Computed values

We ran r²SCAN on near-interfacial V_O defect with one H atom added, a-HfO2 on a-In2O3 (d_int = 2.4 Å (in a-In2O3, from interface #1)) (remark: one site in one model; shallow levels aren't counted; the passivant doesn't stay bonded at the defect; includes a wider rearrangement of the stack) and found that its q for E_VBM ≤ EF ≤ E_CBM in a-In2O3 is 3 e.